r2SCAN+D3(BJ)-ATM gives Mg2Hf2Pt3 (space group R-3m, rhombohedral) a near-Fermi-level density of states (DOS, window half-width ≈ 0.2 eV) of 0.371 states/eV per atom. r2SCAN+SOC gives MoIr(110) surface (space group P4/mmm, tetragonal) (3.9 Å film) (remark: doubtful) a near-Fermi-level density of states (DOS, window half-width ≈ 0.2 eV) of 1.012 states/eV per atom. r2SCAN+D3(BJ) gives Zr6C3N2 (space group C2/m, monoclinic) a near-Fermi-level density of states (DOS, window half-width ≈ 0.4 eV) of 0.296 states/eV per atom. DFT (r2SCAN) gives Sn substituting for Mg in MgRuIrGe (space group F-43m) (1 in 8) an a-axis length of 6.084 Å, a mean dopant-site bond length (CN = 8) of 2.628 Å and a change in cell volume per atom of 1.365 %. BLYP gives a neutral La vacancy defect (VLa) in LaPd4Al (space group Cmmm, orthorhombic) (36-atom cell, from the pure elements) (remark: doubtful: it includes the strain energy of another functional's geometry) an E_form of 3.44 eV. MACE-MPA-0 (machine-learned potential) gives IrCo2Pt (space group P4/nmm, tetragonal) (remark: without LO-TO splitting) a top zone-centre optical mode of 209 1/cm. DFT (r2SCAN) gives a neutral Au vacancy defect (VAu) in CaAuZn2Ge (space group I4mm, tetragonal) (25-atom cell) a mean outward displacement of first-shell atoms from the defect site of -0.102 Å and a max. displacement of host atoms of 0.140 Å. BEEF-vdW gives Hf2CuSi4(001) surface (space group Cmcm, orthorhombic) (9.1 Å film) (remark: doubtful: it includes the strain energy of another functional's geometry) an E_surf of 1.92 J m⁻².